Calculated properties

Compound & Space group & Method & Result \\
\hline
NbTaWMo & Pmmm, no. 47 & r2SCAN & average DOS within approximately ±0.2 eV of the Fermi level 0.653 states/eV per atom; Fermi velocity averaged over the Fermi surface 7.167 10⁵ m/s; unscreened plasma energy averaged over polarisation directions 7.954 eV; mean ρ0 × λ over crystal directions 6.997 10⁻¹⁶ Ω m² \\
BaCuAlSi2 & I-4m2 & MS-B86bl & average DOS within approximately ±0.2 eV of the Fermi level 0.207 states/eV per atom \\